DFT results

Ti diffusion along the coincidence interface of Cu(111) with two sheets of graphene, lattice-matched at 12:13 surface cells with a 16.1° twist, mismatch strain of -1.5% and -1.5% taken up by graphene / rev-vdW-DF2 (remark: the same calculation in r2SCAN missed its lab check; an idealized interface) / migration energy of the substitutional titanium–copper vacancy complex along [-101]: 0.54 eV / migration energy of the substitutional titanium–copper vacancy complex along [1-21]: 0.54 eV / Ti interstitial/interstitialcy migration energy, [-101] direction: 0.56 eV / Ti interstitial/interstitialcy migration energy, [1-21] direction: 0.56 eV
Ti diffusion along the Σ5 (210)[001] symmetric tilt grain boundary in fcc Cu / DFT-r2SCAN (remark: this method missed its lab check; may depend on the cell's width) / migration energy of the substitutional titanium–copper vacancy complex along [1-20]: 1.66 eV
Ti interface diffusion at the Cu(111) ∥ β-Si3N4(0001) CSL interface, 9:1 surface unit cells, twist angle 0°, in-plane strain in Si3N4 of -0.3% and -0.3% / DFT-PBEsol (remark: the same calculation in r2SCAN missed its lab check; an idealized interface) / migration energy of the substitutional titanium–copper vacancy complex along [-101]: 1.51 eV / migration energy of the substitutional titanium–copper vacancy complex along [1-21]: 1.51 eV